{"compound": "ScPt3 on top of GaAs(001)", "method": "r2SCAN with HSE06 band edges", "remark": "this method failed its lab check", "barrier height Φ_Bn [eV]": 0.23, "barrier height Φ_Bp [eV]": 1.00}
{"compound": "Ni3Se2(10-11) deposited on LiZnP(110)", "method": "r2SCAN+rVV10 with HSE06 band edges", "remark": "this method failed a lab check: a barrier's change between two metals on one substrate", "barrier height Φ_Bn [eV]": 0.90, "barrier height Φ_Bp [eV]": 0.95}
{"compound": "Mo2S3 on GaN(000-1)", "method": "r2SCAN with HSE06 band edges", "remark": "this method failed its lab check", "barrier height Φ_Bn [eV]": 1.92, "barrier height Φ_Bp [eV]": 1.23}
{"compound": "Au(111) in contact with BaWO4(101)", "method": "r2SCAN+rVV10 with HSE06 band edges", "barrier height Φ_Bn [eV]": 3.76}
{"compound": "LiGa(111) deposited on RbLuO2(10-14)", "method": "r2SCAN+rVV10 with HSE06 band edges", "remark": "this method failed a lab check: a barrier's change between two metals on one substrate", "barrier height Φ_Bn [eV]": 1.79, "barrier height Φ_Bp [eV]": 3.38}
{"compound": "Cu3Al(001) deposited on WO3(001)", "method": "r2SCAN+rVV10 with HSE06 band edges", "remark": "this method failed a lab check: a barrier's change between two metals on one substrate", "barrier height Φ_Bn [eV]": -0.84, "barrier height Φ_Bp [eV]": 2.51}
{"compound": "tetragonal YSi2(001) deposited on ZrSe3(001)", "method": "r2SCAN+rVV10 with HSE06 band edges", "remark": "this method failed a lab check: a barrier's change between two metals on one substrate", "barrier height Φ_Bn [eV]": 0.16, "barrier height Φ_Bp [eV]": 0.79}
{"compound": "CuAu(101) on SrHfO3(001) (orthorhombic perovskite structure)", "method": "r2SCAN+rVV10 with HSE06 band edges", "barrier height Φ_Bn [eV]": 2.47}